According to DFT (PBEsol), the (100) surface plane of PdCu5 intermetallic (Cmmm, No. 65) (3.7 Å slab) has a density of states within about 0.2 eV of the Fermi level of 0.321 states/eV per atom.
According to B3LYP, strontium titanium oxide (SrTi2O5) (C2, No. 5) has a calculated widest gap near the Fermi level of 3.977 eV and a calculated gap between filled and empty levels of 3.977 eV.
At the r2SCAN+SOC level, a neutral nitrogen vacancy (site 2 of 3) in zirconium niobium molybdenum nitride (Zr3Nb2MoN6) (P-6m2, No. 187) (48 atoms per supercell, pure elements as reference) (remark: doubtful: it includes the strain energy of another functional's geometry) shows a defect formation energy of 3.3 eV.
At the N12 level, tantalum replacing calcium in cubic CaSiO3 perovskite (Pm-3m, No. 221) (1/8 substitution) (remark: doubtful: the moment doesn't fit the electron count, so bands are partly filled on this k-mesh) shows a net spin moment of the cell of 1.741 μB and a largest spin moment on one atom of 1.244 μB.
At the SOGGA level, HNiOCl (P63mc, No. 186) shows a largest spin moment on one atom of 1.523 μB.
At the DFT (PBEsol) level, yttrium gold oxide (YAuO2) (R-3m, No. 166) shows a mean electron mass of 0.37 m_e.
According to DFT (PBEsol), the (010) surface of Au4CuGa2 (Pbam) (12.0 Å film) has a density of states within about 0.2 eV of the Fermi level of 0.349 states/eV per atom.
According to HSE06 hybrid DFT, chlorine replacing carbon in MgSc2CSb (P2/m, No. 10) (1/6 substitution) has a density of states within about 0.4 eV of the Fermi level of 0.447 states/eV per atom.
At the r2SCAN+SOC level, the (100) surface plane of scandium hafnium titanium antimonide (ScHfTi2Sb2) (I4mm, No. 107) (7.9 Å slab) shows a calculated band gap of 0.0 eV.
According to HISS, the (001) surface plane of scandium copper silicide (ScCu2Si) (Cmcm, No. 63) (9.5 Å slab) (remark: doubtful: it includes the strain energy of another functional's geometry) has a surface energy of 1.6 J/m2.
At the HSE06 hybrid DFT level, neutral antisite tellurium on the zinc sublattice in CdZn3S3Te (R3m, No. 160) (32 atoms per supercell, pure elements as reference) shows a defect formation energy of 3.6 eV.
At the vdW-DF-cx level, Hf3PTe3(010) surface (P21/m, No. 11) (7.6 Å slab) (remark: doubtful) shows a density of states within about 0.2 eV of the Fermi level of 0.478 states/eV per atom.